| Crystal | Space group | Functional | Shear modulus μ [GPa] | Young's modulus of elasticity [GPa] |
|---|---|---|---|---|
| Bi23AuTe24Se24 | Cm, monoclinic | r2SCAN+rVV10 | 12 | 30 |
| ScCo2Ni2InSn2 | P-4m2, tetragonal | DFT-r2SCAN | 48 | 126 |